crystal	system	functional	Sc 3d character of the excess-electron orbital in the relaxed anion [%]	Sc 4s character of the excess-electron orbital in the relaxed anion [%]	portion of the geometry-optimised anion's extra-electron orbital falling outside the shells occupied in the free atoms [%]	r_rms of the extra electron's orbital in the relaxed anion [Å]
gaseous ScCl2(NiPr2)	name: dichloro(diisopropylamido)scandium	ωB97M-V//ωB97X-D3(BJ)	60	25	15	1.6